First-principles data

[r2SCAN meta-GGA] fluorite-type PtAl2 [Fm-3m], Lu substituting for Pt, 1 in 16: substitution energy = 3.38 eV
[r2SCAN+rVV10] V2MnBr6 [No. 12], 2D slab, 2L (remark: not the ground state): mean electron effective mass = 1.26 electron masses
[r2SCAN meta-GGA] (110) Hf5In surface [No. 123], 6.6 Å thick: mean distance to the nearest neighbour = 3.016 Å, distance between the film's outermost nuclei = 4.820 Å, shortest distance between two atoms = 2.976 Å
[GGA-PBEsol] IrPTe [No. 29]: volume = 18.3 Å³ per atom
[HISS] (10-11) RaAs2O6 surface [No. 162], 3.5 Å thick: calculated smallest direct gap = 6.380 eV
[GGA-PBEsol] potassium astatide [No. 225], neutral V(At) defect, 32-atom host supercell (remark: doubtful: the moment doesn't fit the electron count, so bands are partly filled on this k-mesh): net spin moment of the cell = 0.750 μB, largest spin moment on one atom = 0.019 μB
[HSE06 hybrid DFT] (11-20) SrZnGa surface [No. 194], 6.8 Å thick: work function = 3.18 eV
[GGA-PBEsol] Na7LiO8 [No. 12]: mean distance from Li to its 6 nearest neighbours = 2.406 Å, mean distance from Na to its 6 nearest neighbours = 2.358 Å
[PET-MAD-S 1.6 (machine-learned potential)] ScAlGe [No. 129]: formation energy = -0.56 eV per atom
[r2SCAN+rVV10] La5PSe4 [No. 139]: volume = 28.0 Å³ per atom
[GGA-PBEsol] Ga3AlPAs3 [No. 156]: calculated widest gap near the Fermi level = 0.815 eV, calculated gap between filled and empty levels = 0.815 eV
[optPBE-vdW] Sr2NiGe [No. 160], neutral V(Sr) defect (site 1 of 2), 28-atom host supercell: density of states within about 0.4 eV of the Fermi level = 0.873 states/eV per atom
[GGA-PBEsol] (110) dysprosium vanadate surface [No. 141], 5.0 Å thick: surface energy = 0.71 J/m²
[GGA-PBEsol] chrome carbide [No. 63], In(Cr) defect (site 1 of 2), site fraction 1/18: substitution energy = 4.76 eV
[r2SCAN meta-GGA] Na2YInI6 [No. 146], neutral V(Na) defect (site 1 of 2), 30 atoms per supercell, pure elements as reference: formation energy = 2.96 eV
[r2SCAN meta-GGA] TiIr3 [P63/mmc], V substituting for Ti, 1 in 6: density of states within about 0.4 eV of the Fermi level = 0.733 states/eV per atom
[GGA-PBEsol] Ba4Mg5La [No. 123], neutral V(Ba) defect (8-fold site), 40 atoms per supercell, pure elements as reference: formation energy = 1.29 eV
[GGA-PBEsol] Ca3MgO4 [No. 65]: volume = 12.6 Å³ per atom
[DFT-LDA] PdCoO2 delafossite, Cd(Co) defect, site fraction 1/7 (remark: doubtful): density of states within about 0.4 eV of the Fermi level = 0.700 states/eV per atom
[GGA-PBEsol] VCr2Co4Rh [No. 139]: density = 9.349 g/cm³, mean distance to the nearest neighbour = 2.492 Å, lattice constant a = 4.985 Å, lattice constant c = 7.056 Å, mean distance from Rh to its 12 nearest neighbours = 2.493 Å, mean distance from Co to its 12 nearest neighbours = 2.493 Å
[MACE-MPA-0 (machine-learned potential)] potassium μ-oxo-bis(pentachlororuthenate(IV)) [No. 139], Se(Cl) defect (1-fold site), site fraction 1/20: substitution energy = 1.81 eV
[HISS] (11-20) SrVZnF6 surface [No. 149], 8.1 Å thick: ionization potential = 5.82 eV
[r2SCAN-L] tungsten diarsenide [No. 12], Te(W) defect, site fraction 1/12 (remark: doubtful: it includes the strain energy of another functional's geometry): substitution energy = 2.98 eV
[GGA-PBEsol] Ca2Cu4PtGe3 [No. 115], neutral V(Ge) defect (4-fold site), 30 atoms per supercell, pure elements as reference (remark: doubtful): formation energy = 1.86 eV